Simulation summary

- Li3RhO4 [No. 65], +2% biaxial strain in the (010) plane: r2SCAN+D3(BJ) magnetic moment 0.00 μB per atom
- FeNi7 [No. 225], on the lattice of FePd7: PBEsol+SOC density of electronic states g(E) within roughly 0.2 eV on either side of the Fermi level 1.709 states/eV per atom, max. atomic spin moment ms 3.171 μB, maximum on-site orbital magnetic moment (absolute value) 0.096 μB
- MoRh2Al [No. 123]: DFT (PBEsol) volume 13.7 Å3/atom
- La3Au3BiSbPH3 [No. 146]: rMS-RPBEl volume 20.1 Å3/atom
- NbSi3C3Sn [No. 6]: hybrid DFT (HSE06) enthalpy of formation 0.46 eV/atom
- TiRh4Zn2Ge [No. 123]: PET-OMat-S (machine-learned potential) volume 14.0 Å3/atom
- MgIn3 [No. 221]: WC calculated Eg 0.00 eV
- KCu3O2 [No. 164]: TASK (remark: doubtful) hole effective mass mh* harmonically averaged over directions 0.973 m_e
- AgIn3Sb2Te2 [No. 115]: PET-OMAD-S+D3(BJ) (machine-learned potential) bulk modulus B0 48 GPa
- hexagonal-diamond Ge [P63/mmc], +2% uniaxial strain along [1-100]: vdW-DF3-opt2 E(ε) − E(0) 3.043 meV atom⁻¹, stress along the uniaxial loading direction (positive for tension) 2.229 GPa
- Li2Pd3Zn [P4/mmm]: r2SCAN+SOC volume 13.3 Å3/atom
- Nb2MoAu [P4/mmm]: DFT (PBEsol) density of electronic states g(E) within roughly 0.2 eV on either side of the Fermi level 0.866 states/eV per atom, mean magnitude of the group velocity on the Fermi surface 3.737 10⁵ m/s, Voigt–Reuss–Hill shear modulus 58.66 GPa, polycrystalline Young's modulus (Hill) 161.0 GPa, c11 293.2 GPa, c12 180.4 GPa